Task: estimate the r2SCAN+D3(BJ)-ATM+SOC result for TaNb3Ru2 (Amm2).
Answer: formation energy referenced to the I4/mmm phases of Ta2Ru and Nb2Ru -0.143 meV atom⁻¹